First-principles data

| Compound | Symmetry | Case | Theory | Remark | Result |
|---|---|---|---|---|---|
| monoclinic KRbGd2Se2S2 | P2/m | 1 + 1 superlattice | HSE06 | - | calculated band gap 2.54 eV |
| Ti2PSe2 | - | sheet, two layers, parallel, Se over Se | HSE06+D3(BJ) | - | calculated band gap 0.00 eV |
| orthorhombic VSnO4 | Cmmm | 1 + 1 superlattice | LDA | - | largest spin moment on one atom 0.784 μB |
| hcp Ti | - | - | PBEsol+DMFT | - | largest lasting moment of a d shell in the paramagnet 0.166 μB; largest instantaneous moment of a d shell 1.680 μB; mass enhancement of the quasiparticles 1.214 |
| TaS2 | - | sheet | r2SCAN+D3(BJ) | - | work function 6.05 eV |
| monoclinic In2Ga2P2AsSb | C2 | 3 + 3 superlattice | GGA-PBEsol | doubtful: the gap is so narrow that the bands may be inverted | hole mass (harmonic mean over directions) 0.060 m_e |
| tetragonal Fe3Co4Cu | P4/mmm | - | LDA | - | density of states within about 0.4 eV of the Fermi level 0.821 states/eV per atom; spin polarisation near the Fermi level -31.83 %; largest spin moment on one atom 2.627 μB |
| orthorhombic NiRuAl3 | Cmme | 2 + 2 superlattice | BEEF-vdW | - | density of states within about 0.4 eV of the Fermi level 0.403 states/eV per atom |
| tetragonal LuKF4 | P4/mmm | - | SevenNet-l3i5 (machine-learned potential) | - | elastic constant C44 25.32 GPa; highest zone-centre vibration of the computed cell 423.7 cm⁻¹; Poisson's ratio (Hill average) 0.267; longitudinal speed of sound in a polycrystal 4.709 km/s; transverse speed of sound in a polycrystal 2.654 km/s; elastic Debye temperature 356.9 K |
| tetragonal Ti2Cr | I4/mmm | - | WC | - | density of states within about 0.4 eV of the Fermi level 1.647 states/eV per atom |
| orthorhombic Ni2BC | Amm2 | 3 + 3 superlattice | r²SCAN | - | density of states within about 0.4 eV of the Fermi level 0.443 states/eV per atom |
| tetragonal MoCo3Ni4 | I4/mmm | - | GGA-PBEsol | - | energy of formation 0.00 eV per atom |